RPBE//rev-vdW-DF2 gives OOH on EtCp-precovered Ru(0001) (1.9 EtCp/nm²) (lateral cell area: 1.59 nm²) (remark: the same calculation in rev-vdW-DF2 missed its lab check on clean surfaces; an adsorbed state may be short-lived; a bond is so stretched that an adsorbate may be little more than its pieces; includes a transfer of charge that depends on the cell, and is probably overstated; the clean surface's cell may differ in width) a change in adsorption energy relative to the clean surface (positive = weaker binding) of 0.33 eV.
RPBE//rev-vdW-DF2 predicts that SiH3Cl on Si-terminated Mo3Si(110) with 5.9 I atoms per nm² preadsorbed (lateral cell area: 1.35 nm²) (remark: the same calculation in rev-vdW-DF2 missed its lab check on clean surfaces; it binds differently on the clean surface) has a change in adsorption energy relative to the clean surface (positive = weaker binding) of 1.01 eV.
optB88-vdW//rev-vdW-DF2 gives Ir(EtCp)(CO)2 adsorbed on Ir(111) precovered with 5.6 CO per nm² (lateral cell area: 1.61 nm²) (remark: the same calculation in rev-vdW-DF2 missed its lab check on clean surfaces; an adsorbate's ring lies on the surface, and has nearly left its metal; it binds differently on the clean surface) a change in adsorption energy relative to the clean surface (positive = weaker binding) of 0.87 eV.
optB88-vdW//rev-vdW-DF2 predicts that CHOH adsorbed on I-precovered Mo(110) with 5.3 I atoms per nm² (lateral cell area: 1.12 nm²) (remark: the same calculation in rev-vdW-DF2 missed its lab check on clean surfaces; an adsorbed state may be short-lived) has a change in adsorption energy relative to the clean surface (positive = weaker binding) of 0.69 eV.
r2SCAN+rVV10//rev-vdW-DF2 predicts that HI adsorbed on Rh(111) precovered with 2.5 Me-amd per nm² (1.57 nm² cell, Me-amd: N,N'-dimethylacetamidinate) (remark: the same calculation in rev-vdW-DF2 missed its lab check on clean surfaces; an adsorbed state may be short-lived; the slab's lower magnetic state isn't used; the clean surface's cell may differ in width) has a change in adsorption energy relative to the clean surface (positive = weaker binding) of -0.02 eV.
r2SCAN+rVV10//rev-vdW-DF2 predicts that Co/Si-terminated CoSi(100) precovered with 1.9 (EtCp) per nm², with SiH3SiH2SiH2 adsorbed (lateral cell area: 1.56 nm²) (remark: the same calculation in rev-vdW-DF2 missed its lab check on clean surfaces; an adsorbate has partly split; an adsorbed state may be short-lived; the clean surface was searched harder than the layer; the slab's lower magnetic state isn't used; the clean surface's cell may differ in width) has a change in adsorption energy relative to the clean surface (positive = weaker binding) of 0.38 eV.
r2SCAN+rVV10//rev-vdW-DF2 gives Sc(acac)3 adsorbed on Al/Sc-terminated Al3Sc(111) precovered with 15.3 Al per nm² (2.03 nm² cell, acac: acetylacetonate) (remark: the same calculation in rev-vdW-DF2 missed its lab check on clean surfaces; the surface itself rearranges; an adsorbed state may be short-lived; it binds differently on the clean surface) a change in adsorption energy relative to the clean surface (positive = weaker binding) of 1.06 eV.
r2SCAN+rVV10//rev-vdW-DF2 gives Co(iPr-amd)2 adsorbed on Si-terminated CoSi2(111) precovered with 4.0 I per nm² (1.49 nm² cell, iPr-amd: N,N'-diisopropylacetamidinate) (remark: the same calculation in rev-vdW-DF2 missed its lab check on clean surfaces; the clean surface was searched harder than the layer; may be bound too weakly, as this method favours another spin; it binds differently on the clean surface) a change in adsorption energy relative to the clean surface (positive = weaker binding) of 1.54 eV.
rev-vdW-DF2 predicts that Ti(C6H6)2 on Si-terminated C54 TiSi2(111) with 13.2 preadsorbed H atoms per nm² (lateral cell area: 1.82 nm²) (remark: this method missed its lab check on clean surfaces; the surface itself rearranges; the layer rearranges into a lower form than its reference; the layer has a lower arrangement that the search missed; the search may have missed a lower arrangement of the layer; may include a further rebuilding of the surface; it binds differently on the clean surface) has a change in adsorption energy relative to the clean surface (positive = weaker binding) of 0.28 eV.
optB88-vdW//rev-vdW-DF2 predicts that SiH2Cl adsorbed on Si-terminated MnP-structured RhSi(011) (b < a < c) precovered with 12.6 Si nm⁻² (lateral cell area: 1.58 nm²) (remark: the same calculation in rev-vdW-DF2 missed its lab check on clean surfaces; an adsorbed state may be short-lived; the search may have missed a lower arrangement of the layer) has a change in adsorption energy relative to the clean surface (positive = weaker binding) of 0.50 eV.
rev-vdW-DF2 predicts that AlH(CH3) on Al/Ir-terminated IrAl(110) in the presence of preadsorbed CH3 (7.8 × 10¹⁴ cm⁻²) (lateral cell area: 1.02 nm²) (remark: this method missed its lab check on clean surfaces; the surface itself rearranges; the layer rearranges into a higher form than its reference, and a lower one may exist; a bond is so stretched that an adsorbate may be little more than its pieces) has a change in adsorption energy relative to the clean surface (positive = weaker binding) of 1.93 eV.
optB88-vdW//rev-vdW-DF2 gives SiH2I adsorbed on Ni/Si-terminated NiSi(111) precovered with 1.3 iPr-amd per nm² (1.54 nm² cell, iPr-amd: N,N'-diisopropylacetamidinate) (remark: the same calculation in rev-vdW-DF2 missed its lab check on clean surfaces; the clean surface's cell may differ in width) a change in adsorption energy relative to the clean surface (positive = weaker binding) of 0.16 eV.
r2SCAN+rVV10//rev-vdW-DF2 predicts that RuCl2(CO)3 on Al-terminated RuAl(100) with 3.7 Cl atoms per nm² preadsorbed (lateral cell area: 1.07 nm²) (remark: the same calculation in rev-vdW-DF2 missed its lab check on clean surfaces; an adsorbed state may be short-lived; it may split as it lands; the search may have missed a lower arrangement of the layer) has a change in adsorption energy relative to the clean surface (positive = weaker binding) of 0.24 eV.
RPBE//rev-vdW-DF2 gives SiHCl3 adsorbed on Si-terminated tetragonal MoSi2(112) precovered with 2.4 (CH3)3CN per nm² (lateral cell area: 1.65 nm²) (remark: the same calculation in rev-vdW-DF2 missed its lab check on clean surfaces; the clean surface's cell may differ in width) a change in adsorption energy relative to the clean surface (positive = weaker binding) of -0.03 eV.